According to WC, CaHfO2S [P4/mmm] (P = 6 GPa) has a calculated E_gap of 2.13 eV.
According to LDA, PbSiGe2 [P3m1] has a formation enthalpy of 0.22 eV per atom.
According to LDA, InGa3Al2N6 [Cm] (biaxially strained by -1.5% in the (001) plane) has a direction-averaged hole mass m_h (harmonic mean) of 0.639 m_0, a strain-induced change in total energy of 5.890 meV/atom and an average in-plane stress (σ_xx + σ_yy)/2 (tensile > 0) of -5.446 GPa.
According to PBE, LiAuO [I4/mmm] (using the LiAgO cell parameters) has a calculated E_gap of 0.93 eV.